* (0 1 0)-oriented double perovskite La2NiRuO6 surface, slab thickness = 5.6 Å: HSE06 hybrid DFT (remark: doubtful: the run may have ended in a false, metastable or unconverged electronic or spin state) largest atomic spin magnetic moment 1.658 μ_B
* CaV2O5 (P21/m): r2SCAN meta-GGA largest atomic spin magnetic moment 0.768 μ_B